Computed values

orthorhombic ordered Cd0.5Hg0.5S0.25Se0.25Te0.5 (Pmm2) by PET-OMat-S (machine-learned potential) → shear modulus (Hill average) 13.52 GPa, Young's modulus (Hill average) 36.36 GPa, Poisson's ratio (Hill average) 0.345, longitudinal speed of sound in a polycrystal 2.998 km/s, transverse speed of sound in a polycrystal 1.458 km/s, elastic Debye temperature 153.0 K
Mg2PtGa (F-43m) by r²SCAN → volume 16.0 Å³/atom
A15 V3Ge (Pm-3n) by LDA (remark: doubtful: it includes the strain energy of another functional's geometry) → energy of formation -0.35 eV/atom; vs lab value: formation enthalpy = -141.2 kJ/mol, or -0.3659 eV/atom (cubic, 298 K)
cubic rhenium ditelluride (Pa-3) by SevenNet-l3i5 (machine-learned potential) (remark: doubtful: it includes the strain energy of another functional's geometry) → energy of formation 0.10 eV/atom
monoclinic scandium copper indium oxide (ScCu3In2O6) (C2/m) by PBEsol → volume 13.4 Å³/atom
Cu5HgSbO6 (P-31c) by SevenNet-0 (machine-learned potential) → bulk modulus 126 GPa
trigonal strontium cerate (P3m1) by PBEsol+U → theoretical smallest direct gap 2.387 eV
Li3N (P6/mmm), +1% biaxial strain in the (0001) plane, other dimensions held by PBEsol → hole mass (harmonic mean over directions) 1.348 m_e, energy relative to the unstrained cell 0.694 meV/atom, mean in-plane stress, positive in tension 1.530 GPa
orthorhombic MnFePtPd5 intermetallic (Pmmm), keeping the MnFePtNi5 lattice by PBE → mean distance to the nearest neighbour 2.557 Å, mean distance from the Pd site to its 12 nearest neighbours 2.566 Å
rock-salt ZnO (Fm-3m), -0.8% biaxial strain in the (001) plane by WC (remark: doubtful) → hole mass (harmonic mean over directions) 0.751 m_e; vs lab value: unstrained ZnO (wurtzite, P63mc): hole mass = 0.59 m_e (single value)
NiAs-type MoN (P63/mmc), +1.6% biaxial strain in the (11-20) plane by PBE → theoretical band gap 0.00 eV; vs lab value: unstrained MoN (phase not stated): band gap = 0 eV (a metal, no gap)
WMo3S3Se5 (P3m1) by r²SCAN → mean electron mass 0.60 m_e